First-principles data

Calculations on a Ga atom (neighbours O at 1.85, 1.86, 2.02 and 2.09 Å; H at 1.72 Å; nearest metal Zn at 2.91 Å; 1.72 Å from the defect) at interstitial H (charge -1; as H on metal; nearest metals Ga at 1.7 Å, Zn at 1.7 Å, Zn at 3.4 Å, In at 3.6 Å and Zn at 3.6 Å) in a-InGaZnO4 (low density, 4.75 g/cc) with r2SCAN ΔSCF (remark: not checked against measurements; a learned potential made the glass; usually not the lowest form at this charge; without the cell's charged background, about 0.2 eV higher per unit of positive charge) yield a Ga 2p XPS binding energy shift vs. the mean over Ga atoms in the defect-free film of -0.51 eV.